First-principles data

According to HSE06 on r2SCAN geometries, an O atom (bonded to 2 In, 1 Ga and 1 Zn; 3.31 Å from the defect) at an O vacancy (charge 0; the missing O was bonded to 2 In, 1 Ga and 1 Zn; nearest metals In at 1.4 Å, Ga at 1.6 Å, In at 2.5 Å, Zn at 2.6 Å and Ga at 3.7 Å) in amorphous oxide with a metal composition of In:Ga:Zn = 1:3:2 (remark: such values missed their lab check; a learned potential made the glass) has a quadrupole coupling C_Q of ¹⁷O of -1.65 MHz.
According to HSE06 (partly with r2SCAN force constants) + T-matrix and Boltzmann transport, a Be-on-Zn substitution in ZnO (neutral, averaged over directions) (remark: the same calculation in r2SCAN missed its lab check) has a threshold defect concentration (lowering the lattice thermal conductivity at 300 K by 10%) of 4.7e+19 cm⁻³ and a threshold defect concentration (lowering the lattice thermal conductivity at 300 K by 50%) of 5.8e+20 cm⁻³.
At the rev-vdW-DF2//r2SCAN+rVV10 level, the reaction Si2Cl6(g) → Si2Cl5* + Cl* (dissociative adsorption) at the two atoms of one dimer (bare Si and bare Si) on Si(001) 2x1 (rest of the surface covered with H) (2.36 nm² cell) (remark: not checked against measurements) shows an adsorption energy before reaction (negative if bound) of -0.53 eV and a reaction energy (from the separated reactants to the product) of -2.64 eV.
At the r2SCAN meta-GGA level, silicon at the Σ9 (114)[1-10] symmetric tilt grain boundary in bcc tungsten (substituting on the most compressed W site, one solute atom per 0.85 nm²) (remark: this method missed its lab check) shows a segregation energy from a substitutional site in bulk W (negative if bound) of -1.72 eV.
At the LAK ΔSCF on r2SCAN geometries level, a metal with a share of the trapped electrons at an O vacancy (charge 0) in amorphous ternary oxide containing indium and zinc in a mole ratio of 1 to 5 (remark: not checked against measurements; a learned potential made the glass; some sites may ionize in a larger cell) shows a core-level In 3d binding-energy shift (relative to its element's mean in the defect-free film, mean over 5 sites where that is In) of -0.23 eV, a core-level In 3d binding-energy shift (relative to its element's mean in the defect-free film, lowest of 5 sites where that is In) of -0.47 eV, a core-level In 3d binding-energy shift (relative to its element's mean in the defect-free film, highest of 5 sites where that is In) of 0.05 eV, a scatter (1σ) of the core-level In 3d binding-energy shift (over 5 sites where that is In) of 0.21 eV, a core-level Zn 2p binding-energy shift (relative to its element's mean in the defect-free film, mean over 9 sites where that is Zn) of -0.10 eV and a core-level Zn 2p binding-energy shift (relative to its element's mean in the defect-free film, lowest of 9 sites where that is Zn) of -0.52 eV.
At the HSE06//r2SCAN+rVV10 level, the removal of one surface atom as InBr3(g) on initially bare C-type (bixbyite) In2O3(111) after HBr adsorption to a surface coverage of 10.1 per square nanometer (1.78 nm² cell) (remark: not checked against measurements; a rebuilt layer, which a real surface needn't reach; an upper bound) shows a removal energy (at the easiest site found, with any ligands taken from the surface) of 0.48 eV.
According to ωB97M-V/SMD//B3LYP-D4, the aqueous cleavage of the B-O bond of B(OH)2-OSi(OH)3 (a cluster model of borosilicate glass) by H2PO4⁻ (3 further explicit waters, etchant at 1 mol/L, associative path) (remark: this method missed its lab check) has a Gibbs energy barrier at 25 °C (largest rise from the reactants or any minimum reached first) of 37.0 kJ/mol, a log10 of the Eyring rate per bond in s⁻¹ (25 °C, 1 mol/L of etchant) of 6.3 and a log10 of the second-order Eyring rate constant per bond in L mol⁻¹ s⁻¹ (25 °C, dilute limit) of 6.9.
According to optB88-vdW//rev-vdW-DF2, the reaction cyclo[C(CH2CH3)CH2CH2CHCH]* → EtCpH* + H* on Al/Co-terminated CoAl(110) (EtCpH: 1-ethylcyclopentadiene) (remark: not checked against measurements) has a reaction energy (each species adsorbed separately) of -0.56 eV.